1. β-lanthanum scandium borate: DFT (r2SCAN) calculated density 3.80 g/cm³, formation energy ΔEcp relative to the most competing phases -6 meV/atom, atomization energy per atom 7.04 eV per atom; vs expt.: LaSc3(BO3)4 (phase not stated): density 3.8 g/cm³ (single crystal)